Computed values

r2SCAN run on O4SSr [Cmcm, #63] finished: magnetic moment per atom = 0.00 μB per atom
r2SCAN run on Al3B2Mo2 [Cmmm, #65] finished: magnetic moment per atom = 0.00 μB per atom
r²SCAN0 run on Mg15O32ScSi7Tl [Cm, #8] finished: magnetic moment per atom = 0.00 μB per atom
r²SCAN+U run on AlCrO6Sb [P42nm, #102] finished: magnetic moment per atom = 0.00 μB per atom
r2SCAN run on Y6N7 [Cm] (remark: the magnetic order is undecided) finished: magnetic moment per atom = 0.07 μB per atom
r²SCAN+rVV10 run on Hg6InAs3Se12 [R3m] finished: magnetic moment per atom = 0.00 μB per atom
HSE06+D3 run on As2Cs6Se7 [P21/m, #11] finished: magnetic moment per atom = 0.00 μB per atom
r²SCAN+rVV10 run on KNaSr2Ir6Si6 [P4mm] finished: magnetic moment per atom = 0.00 μB per atom